Calculated properties

formula & symmetry & case & theory & computed HOMO-LUMO gap [eV] \\
\hline
orthorhombic Sb$_2$Te$_3$ (antimony telluride) & Pnma & point defect Sb$_\text{i}^{0}$, 40-atom cell & LDA & 0.000 \\